Calculated properties

When polar HfO2 with an O3c vacancy next to Al (Δμ(O) = −3 eV) is calculated with VASP (HSE06 single points, Freysoldt), the lattice relaxation energy for the first electron is 1.19 eV, the correlation energy (U) is 0.234 eV and the binding energy is 1.28 eV.